Computed values

## amorphous GeSe network, reaction Ge-Ge + H2O → Ge-OH + H-Ge of one molecule with one Ge-Ge bond, at a 2.59 Å bond chosen for low transition-state and product energies, attacked Ge: 2 Se + 1 Ge, leaving Ge: 3 Se + 1 Ge at 107°, 116° and 122° to the bond
r2SCAN+rVV10 results
remark: not checked against measurements; a learned potential made the glass
reactant complex energy with respect to the isolated molecule and the empty glass: -0.07 eV